zinc cadmium mercury oxide (Zn2Cd3HgO6) [P1, No. 1]
functional: DFT-HSE06
remark: doubtful: it includes the strain energy of another functional's geometry
mixing enthalpy with respect to Cc ZnCd2O3 and Cc ZnHg2O3: -1.132 meV atom⁻¹

zinc cadmium mercury oxide (Zn2CdHg3O6) [P1, No. 1]
functional: PBEsol+D3(BJ)
remark: doubtful: it includes the strain energy of another functional's geometry
mixing enthalpy with respect to Cc ZnCd2O3 and Cc ZnHg2O3: 1.963 meV atom⁻¹